Computed values

crystal, space group, case, theory, E_f [eV]
Ti₃VC₃, "Cmcm, #63", "point defect Va_C× (site 1 of 2), 28-atom cell, from the pure elements", DFT-PBEsol, 2.29